First-principles data

- C3H6N8O6 (space group P-1, #2), at 1 GPa: r2SCAN+rVV10 (remark: doubtful) hole mass (harmonic mean over directions) 4.734 m_e
- Na4SrCS (space group P-6m2): PET-MAD-S 1.6 (machine-learned potential) energy of formation -0.05 eV/atom
- Nb3WCN2 (space group Imm2): PET-OMAD-S (machine-learned potential) volume 11.6 Å³/atom
- ScInTe3 (space group Cmc2_1, #36), -4.5% uniaxial deformation along [100]: M08-HX calculated smallest direct gap 3.592 eV
- Rb2CaMgSb2 (space group P-4m2, #115), +1% uniaxial deformation along [001]: HSE06 hybrid DFT calculated smallest direct gap 1.789 eV, energy relative to the unstrained cell 0.264 meV/atom, uniaxial stress, positive in tension 0.231 GPa
- Mn4Co2GaSi (space group P-4m2, #115), under biaxial strain of +1.2% in the (001) plane: r2SCAN meta-GGA calculated band gap 0.00 eV
- SrPdH6 (space group R-3m): DFT-LDA calculated band gap 1.22 eV
- β-PbO (space group Pbcm), at 2 GPa: HSE06+BSE refractive index at 589 nm with excitons 2.965; vs experiment: PbO (massicot, Pbcm) at ambient pressure: refractive index = 2.61 (at 589 nm)